Relaxed structures from a DFT study of Si on C's site near the interface of nitrided SiO2 on the polar faces of 4H-SiC

They can include metastable forms and reference structures, such as a clean host or a free molecule. Learned potentials proposed many of the starting structures, and made any amorphous part.

A periodic cell (C165H6N26O124Si245, charge +1, net moment 1 μB), relaxed in HSE06:
566
Lattice="10.6704 11.089 0 -11.524 11.089 0 -0.4669 -0.38 26.8402" pbc="T T T"
Si -5.212 17.576 0.446
C -3.529 11.753 0.563
C 7.571 11.818 0.565
C 3.273 7.274 0.661
C 0.21 7.938 0.675
C -9.499 13.133 0.726
C 1.604 13.161 0.732
C 2.86 18.379 0.706
C -0.231 19.036 0.688
C -0.962 2.946 0.825
C -4.756 6.517 0.767
C -1.392 14.02 0.825
C 1.216 5.053 0.879
N -2.714 8.775 0.912
N 8.43 8.869 0.926
N -5.686 9.551 0.899
N 5.387 9.696 0.902
N -0.55 10.97 0.923
N 10.565 10.993 0.926
C 0.806 16.145 0.884
N -1.842 5.825 1.031
N -8.644 10.242 0.969
N 2.451 10.275 0.966
N -6.518 12.429 0.961
N 4.575 12.517 0.956
N -4.411 14.605 1.014
N 6.676 14.711 1
N -7.385 15.285 1.001
N 3.773 15.39 1.003
N -2.234 16.909 1.051
Si -6.069 7.845 1.305
Si 4.927 8.067 1.349
Si 1.975 8.59 1.347
Si -1.051 9.289 1.315
Si -3.988 9.987 1.28
Si 7.12 10.069 1.293
Si -1.797 12.214 1.333
Si 9.313 12.24 1.335
Si 1.57 19.636 1.347
Si -1.43 20.422 1.331
Si 0.77 3.326 1.446
Si 2.944 5.479 1.443
Si -3.048 7.072 1.425
Si -6.955 10.732 1.397
Si 4.12 10.847 1.405
Si -9.935 11.413 1.384
Si 1.142 11.433 1.384
Si -4.832 12.92 1.387
Si 6.26 13.018 1.377
Si -7.79 13.612 1.401
Si 3.327 13.711 1.393
Si 0.34 14.423 1.447
Si -2.316 4.141 1.458
Si -0.157 6.244 1.484
Si -2.742 15.201 1.468
Si -5.734 15.673 1.49
Si 5.421 15.877 1.463
Si 2.528 16.613 1.452
Si -0.543 17.335 1.488
Si -3.294 18.267 1.463
C -6.103 7.766 3.217
C 4.988 7.796 3.213
C 2 8.499 3.231
C -0.966 9.235 3.221
C -3.965 10.018 3.204
C 7.131 10.045 3.206
C -1.842 12.218 3.232
C 9.262 12.227 3.233
C 1.563 19.582 3.244
C -1.388 20.335 3.236
C 0.752 3.332 3.308
C -2.26 4.09 3.32
C 2.887 5.56 3.3
C -0.114 6.288 3.33
C -3.116 7.053 3.295
C -6.954 10.717 3.278
C 4.134 10.758 3.28
C -9.94 11.465 3.271
C 1.15 11.475 3.268
C -4.815 12.92 3.274
C 6.286 12.954 3.262
C -7.812 13.657 3.29
C 3.282 13.693 3.283
C 0.318 14.425 3.311
C -2.694 15.172 3.322
C -5.676 15.886 3.333
C 5.433 15.92 3.324
C 2.457 16.656 3.316
C -0.54 17.378 3.337
C -3.542 18.156 3.301
Si 0.306 1.604 3.904
Si 2.458 3.818 3.93
Si -0.545 4.56 3.938
Si -3.537 5.328 3.941
Si 4.582 6.058 3.907
Si 1.594 6.785 3.917
Si -1.406 7.536 3.919
Si -4.398 8.29 3.878
Si 6.704 8.319 3.877
Si -7.387 8.995 3.885
Si 3.698 9.034 3.896
Si 0.719 9.745 3.886
Si -2.26 10.482 3.862
Si 8.846 10.496 3.868
Si -5.247 11.209 3.907
Si 5.848 11.246 3.903
Si -8.235 11.941 3.923
Si 2.851 11.978 3.92
Si -0.131 12.697 3.903
Si -3.12 13.431 3.911
Si 7.984 13.446 3.909
Si -6.101 14.147 3.937
Si 5 14.186 3.919
Si 2.024 14.925 3.935
Si -0.975 15.65 3.941
Si -3.969 16.407 3.93
Si 4.159 17.151 3.927
Si 1.171 17.877 3.931
Si -1.811 18.635 3.934
Si 0.306 20.829 3.898
C 0.303 1.607 5.79
C 2.452 3.834 5.807
C -0.544 4.569 5.811
C -3.538 5.324 5.816
C 4.583 6.067 5.79
C 1.592 6.793 5.801
C -1.407 7.536 5.8
C -4.401 8.278 5.781
C 6.695 8.287 5.775
C -7.387 8.998 5.787
C 3.709 9.011 5.787
C 0.729 9.736 5.778
C -2.26 10.477 5.763
C 8.838 10.482 5.766
C -5.248 11.218 5.8
C 5.849 11.231 5.795
C -8.233 11.955 5.808
C 2.861 11.968 5.804
C -0.128 12.697 5.789
C -3.113 13.437 5.797
C 7.987 13.441 5.796
C -6.092 14.173 5.811
C 5.006 14.184 5.802
C 2.019 14.926 5.811
C -0.976 15.658 5.813
C -3.968 16.415 5.805
C 4.154 17.15 5.807
C 1.161 17.88 5.813
C -1.835 18.627 5.807
C 0.303 20.824 5.788
Si 0.739 3.335 6.418
Si -2.261 4.085 6.416
Si 2.879 5.564 6.419
Si -0.126 6.304 6.416
Si -3.117 7.048 6.428
Si -6.101 7.781 6.429
Si 4.995 7.786 6.423
Si 2.006 8.514 6.432
Si -0.979 9.256 6.418
Si -3.966 9.992 6.418
Si 7.13 10.003 6.417
Si -6.955 10.721 6.428
Si 4.141 10.737 6.426
Si -9.941 11.457 6.413
Si 1.153 11.461 6.408
Si -1.834 12.196 6.403
Si 9.266 12.201 6.405
Si -4.815 12.94 6.432
Si 6.282 12.953 6.429
Si -7.797 13.683 6.426
Si 3.301 13.694 6.424
Si 0.309 14.424 6.419
Si -2.692 15.172 6.413
Si -5.672 15.911 6.426
Si 5.427 15.913 6.433
Si 2.451 16.652 6.428
Si -0.552 17.391 6.422
Si -3.546 18.139 6.425
Si 1.583 19.6 6.437
Si -1.404 20.35 6.424
C -1.406 1.104 8.278
C 0.738 3.337 8.294
C -2.267 4.089 8.283
C -5.247 4.821 8.316
C 2.881 5.564 8.293
C -0.13 6.31 8.288
C -3.113 7.045 8.315
C -6.103 7.776 8.315
C 4.994 7.779 8.309
C -9.091 8.511 8.328
C 2.007 8.512 8.323
C -0.976 9.26 8.307
C -3.968 9.992 8.306
C 7.127 9.995 8.304
C -6.957 10.724 8.318
C 4.14 10.729 8.316
C -9.94 11.453 8.286
C 1.158 11.453 8.283
C -1.834 12.191 8.277
C -4.816 12.949 8.313
C 6.281 12.952 8.312
C -7.791 13.691 8.297
C 3.308 13.694 8.296
C 0.309 14.426 8.295
C -2.698 15.179 8.28
C -5.676 15.911 8.31
C 2.453 16.651 8.3
C -0.56 17.398 8.292
C -3.543 18.135 8.312
C -1.404 20.35 8.311
Si -1.003 2.838 8.869
Si -3.963 3.594 8.941
Si 1.166 5.097 8.89
Si -1.826 5.805 8.935
Si -4.822 6.546 8.948
Si -2.682 8.771 8.943
Si 5.421 9.496 8.95
Si -11.64 10.984 8.941
Si -0.542 10.983 8.938
Si -3.536 11.716 8.938
Si 7.561 11.719 8.939
Si -6.526 12.453 8.943
Si 4.572 12.457 8.945
Si -9.488 13.166 8.892
Si 1.61 13.167 8.89
Si -1.431 13.926 8.867
Si -4.393 14.681 8.937
Si 0.739 16.185 8.893
Si -2.256 16.894 8.935
Si -5.251 17.636 8.945
Si -3.111 19.862 8.943
Si -7.807 7.279 8.962
Si 3.289 7.28 8.958
Si 0.293 8.022 8.954
Si -5.674 9.493 8.951
Si -8.667 10.235 8.96
Si 2.43 10.236 8.959
Si -7.379 15.416 8.95
Si 3.72 15.417 8.954
Si -0.134 19.111 8.957
C -1.011 2.835 10.714
C 1.167 5.109 10.747
C -9.478 13.156 10.747
C 1.62 13.156 10.746
C -1.439 13.924 10.711
C 0.74 16.197 10.749
C -3.957 3.598 10.831
C -1.823 5.801 10.832
C -4.82 6.544 10.839
C -2.68 8.779 10.831
C -5.681 9.483 10.845
C 5.415 9.484 10.845
C -11.633 10.992 10.84
C -0.534 10.993 10.838
C -3.534 11.722 10.83
C 7.562 11.723 10.831
C -6.531 12.455 10.832
C 4.567 12.455 10.835
C -4.385 14.687 10.826
C -2.252 16.89 10.831
C -5.248 17.635 10.837
C -3.109 19.869 10.832
C -7.816 7.27 10.862
C 3.281 7.271 10.86
C 0.28 8.018 10.858
C -8.674 10.229 10.865
C 2.424 10.23 10.864
C -7.376 15.419 10.853
C 3.722 15.418 10.857
C -0.148 19.107 10.859
Si 0.733 3.336 11.141
Si 0.306 14.424 11.14
Si -1.387 1.145 11.437
Si -2.23 4.065 11.439
Si -3.105 7.048 11.434
Si -1.814 12.233 11.435
Si -4.823 12.963 11.436
Si 6.274 12.963 11.441
Si -2.658 15.153 11.435
Si -3.533 18.138 11.434
Si -5.231 4.822 11.479
Si 2.845 5.541 11.488
Si -0.119 6.277 11.488
Si -6.11 7.751 11.492
Si 4.986 7.752 11.493
Si -9.112 8.495 11.484
Si 1.985 8.496 11.485
Si -0.978 9.282 11.475
Si -3.976 9.999 11.452
Si 7.12 10.001 11.454
Si -6.956 10.726 11.458
Si 4.14 10.727 11.462
Si -9.934 11.484 11.503
Si 1.164 11.485 11.503
Si -7.819 13.691 11.459
Si 3.278 13.69 11.462
Si -5.658 15.912 11.476
Si 2.419 16.629 11.489
Si -0.547 17.365 11.487
Si -1.406 20.371 11.476
C 0.733 3.331 12.863
C 0.307 14.418 12.862
C -1.37 1.173 13.333
C -3.098 7.06 13.294
C -3.986 10.01 13.334
C 7.109 10.011 13.337
C -6.959 10.712 13.342
C 4.136 10.713 13.349
C -1.796 12.262 13.33
C -4.839 12.975 13.301
C 6.257 12.975 13.307
C -2.62 15.139 13.348
C -3.524 18.149 13.296
C -2.193 4.051 13.354
C -5.192 4.832 13.389
C 2.823 5.503 13.421
C -0.128 6.253 13.438
C -6.128 7.721 13.409
C 4.968 7.722 13.411
C -9.129 8.485 13.364
C 1.967 8.486 13.367
C -0.986 9.315 13.38
C -7.836 13.704 13.362
C 3.261 13.703 13.367
C -5.617 15.922 13.388
C 2.398 16.59 13.42
C -0.555 17.341 13.435
C -1.412 20.403 13.382
C -9.933 11.507 13.484
C 1.165 11.507 13.487
Si 0.358 1.842 13.887
Si -2.691 2.359 13.923
Si 2.211 3.737 13.877
Si -0.373 4.384 13.893
Si -3.434 5.334 13.917
Si -7.412 8.984 13.919
Si 3.682 8.983 13.925
Si -2.295 10.557 13.94
Si 8.802 10.556 13.943
Si -5.267 11.251 13.934
Si 5.828 11.253 13.942
Si -0.069 12.931 13.886
Si -3.117 13.448 13.917
Si 1.783 14.826 13.878
Si -0.8 15.472 13.889
Si -3.856 16.422 13.917
Si -6.547 5.961 14.05
Si 4.55 5.961 14.048
Si -1.421 7.585 13.951
Si -4.398 8.265 13.963
Si 6.7 8.265 13.964
Si -8.19 11.979 13.99
Si 2.908 11.98 14.001
Si -6.102 14.217 13.98
Si 4.994 14.219 13.987
Si -1.844 18.673 13.951
Si 1.566 6.735 14.077
Si -10.378 9.744 14.061
Si 0.716 9.745 14.062
Si 1.141 17.823 14.071
C 0.736 3.301 15.176
C 0.307 14.39 15.175
H -4.385 8.261 15.443
H 6.715 8.259 15.444
O -3.148 5.463 15.529
O -7.607 8.944 15.539
O 3.479 8.942 15.546
O -3.554 16.543 15.527
O -2.709 2.193 15.56
O -2.548 10.745 15.573
O 8.546 10.743 15.575
O -7.886 12.058 15.609
O 3.214 12.063 15.622
O -3.137 13.283 15.555
O 4.542 5.668 15.685
N -1.598 7.786 15.661
N -5.222 11.501 15.673
N 5.872 11.506 15.682
N -6.149 14.191 15.739
N 4.946 14.197 15.747
O 4.118 16.762 15.688
N -2.009 18.866 15.662
N 0.73 9.432 15.806
N 1.213 17.886 15.844
N 0.317 20.516 15.804
N 1.628 6.803 15.854
Si -3.605 11.85 16.181
Si 7.492 11.848 16.186
H 0.721 3.273 16.263
Si -8.96 8.437 16.274
Si 2.123 8.445 16.282
Si -6.469 12.55 16.267
Si 4.629 12.56 16.285
H 0.292 14.361 16.262
Si -2.117 6.331 16.422
Si -2.524 17.41 16.423
O -0.746 5.454 16.679
Si -0.625 8.784 16.688
Si -6.515 15.579 16.721
Si 4.585 15.588 16.729
O -1.154 16.535 16.692
Si -1.032 19.86 16.688
Si 0.6 6.265 17.16
Si 0.201 17.343 17.16
O -4.98 5.19 17.704
O -2.88 6.777 17.744
O 0.024 7.69 17.71
O -5.409 16.271 17.695
O -3.304 17.864 17.733
O -0.38 18.767 17.708
O -8.499 8.426 17.799
O 2.576 8.451 17.811
O -1.325 9.699 17.823
O -3.619 11.97 17.76
O 7.48 11.96 17.765
O -7.602 15.007 17.822
O 3.503 15.021 17.838
O -1.727 20.779 17.819
O -6.634 12.583 17.877
O 4.478 12.608 17.9
Si -4.231 6.365 18.514
Si -4.646 17.434 18.508
O 1.133 5.663 18.59
O 0.78 16.743 18.574
O -5.145 7.692 18.681
O 5.971 7.67 18.713
Si -7.539 13.65 18.717
Si 3.573 13.675 18.749
O 0.248 0.67 18.84
O -0.135 11.743 18.814
O -9.027 13.07 18.932
O 2.09 13.079 18.955
Si -1.083 10.484 19.208
Si -1.519 21.555 19.213
Si -8.636 8.858 19.331
O -5.063 10.349 19.313
O 6.005 10.341 19.306
O -9.06 10.416 19.342
Si -3.901 11.482 19.262
Si 7.186 11.458 19.261
Si 2.463 8.859 19.352
O 2.082 10.428 19.4
Si -9.821 11.83 19.551
Si 1.298 11.835 19.565
Si 5.531 8.84 19.742
Si -5.57 8.853 19.728
O 8.55 10.789 19.757
O -2.518 10.86 19.771
O -3.681 5.837 19.931
O -4.072 16.87 19.902
Si 0.648 6.396 19.993
O -7.16 8.804 19.971
O 3.941 8.755 19.985
O -1.352 17.232 20.012
Si 0.278 17.451 19.987
O -0.989 6.242 20.101
O 1.416 7.843 20.073
O -4.114 12.822 20.136
O 6.997 12.796 20.142
O 1.008 18.918 20.064
O -6.889 13.818 20.174
O 4.191 13.867 20.222
O -0.382 9.835 20.559
O -0.812 20.914 20.565
Si -2.313 5.522 20.731
Si -2.689 16.598 20.692
O -2.186 3.894 20.803
O -2.632 14.979 20.908
O -4.898 8.464 21.137
O 6.22 8.496 21.157
O -10.096 11.959 21.155
O 0.979 11.979 21.161
Si -3.178 2.715 21.316
O 1.136 5.666 21.359
Si -3.642 13.788 21.355
O 0.743 16.765 21.388
Si -6.431 13.613 21.699
Si 4.701 13.7 21.74
Si -10.889 10.695 21.821
Si 0.199 10.705 21.821
O -5.039 14.419 21.913
O 6.119 14.47 21.878
O 7.598 10.5 22.143
O -2.83 17.336 22.114
O -2.54 6.076 22.225
O -3.489 10.408 22.16
O -6.086 12.092 22.153
O 5.006 12.167 22.187
O -2.43 1.889 22.498
Si -4.483 9.192 22.496
Si 6.644 9.261 22.496
O -2.913 12.918 22.515
O -7.66 14.052 22.64
O -0.567 0.086 22.766
O -9.845 9.93 22.799
O 1.254 9.946 22.795
O -1.005 11.162 22.77
O 3.569 14.214 22.756
Si 1.215 5.741 22.958
Si -2.563 11.414 23.003
Si 8.553 11.47 22.996
Si 0.853 16.862 22.991
O -5.756 9.779 23.291
O 5.368 9.831 23.298
O -5.155 16.939 23.257
Si -3.747 17.758 23.344
O 1.739 4.304 23.442
O 2.257 6.87 23.45
O -3.736 8.136 23.415
O 7.452 8.236 23.412
Si -3.375 6.582 23.488
O 1.403 15.447 23.51
O 1.902 17.994 23.462
Si -6.232 11.29 23.55
Si 4.868 11.335 23.564
O -4.718 5.704 23.687
O -0.148 6.094 23.735
O -0.525 17.185 23.763
Si 3.105 3.601 23.894
O -7.788 11.28 23.9
O 3.312 11.281 23.911
Si 2.753 14.755 24.026
Si -9.07 10.354 24.16
Si 2.022 10.366 24.16
O 4.16 4.7 24.445
Si 5.258 5.867 24.407
O 4.54 7.319 24.488
O -2.902 11.09 24.572
O 8.195 11.142 24.561
O -6.533 7.317 24.713
Si 2.959 7.517 24.729
O -2.94 17.527 24.713
Si -5.821 5.865 24.844
O -2.481 6.521 24.82
Si -8.129 7.515 24.802
O -5.379 11.94 24.789
O 5.711 11.979 24.811
O 3.748 15.779 24.783
O -8.573 9.042 24.935
O 2.509 9.031 24.918
O -8.898 13.655 25.045
Si -0.994 6.044 25.106
O -10.012 11.233 25.128
O 1.085 11.231 25.143
O 2.214 13.634 25.065
Si -1.441 17.12 25.091
O -0.054 2.168 25.238
O -0.479 13.256 25.235
O -2.825 2.388 25.379
O -3.252 13.433 25.382
O -1.111 4.475 25.507
Si -3.921 11.931 25.522
Si 7.18 11.977 25.521
O -1.564 15.553 25.511
Si 1.428 1.66 25.684
Si 1.001 12.754 25.691
Si -1.36 2.917 25.849
Si -1.794 13.989 25.847
O -5.408 16.834 25.761
O 2.619 6.711 26.126
O -0.286 7.14 26.129
O 2.086 17.802 26.149
O -0.81 18.235 26.135
O -5 5.864 26.229
H 0.784 4.672 26.63
H 0.375 15.777 26.634
